First-principles data

formula & system & functional & remark & result \\
\hline
substrate-free ZrO2 film with a thickness of 10 cation layers, cut parallel to the (111) plane of the polar Pca21 crystal & polar axis ∥ c, adsorbate-free & r2SCAN on r2SCAN+rVV10 geometries & not checked against measurements & bulk energy of the parent phase with respect to monoclinic P21/c bulk 50.0 meV per cation; vacuum-level shift on going from the negatively to the positively polarised face -3.30 eV \\
t-HfO2 (101) slab in vacuum (P42/nmc, 5 cation layers) & top and bottom surfaces each with 3 H2O added per 45 Å², Miller indices of the 3.6 × 3.6 × 5.2 Å cell & PBEsol on r2SCAN+rVV10 geometries & not checked against measurements & bulk energy of the parent phase with respect to monoclinic P21/c bulk 134.8 meV per cation \\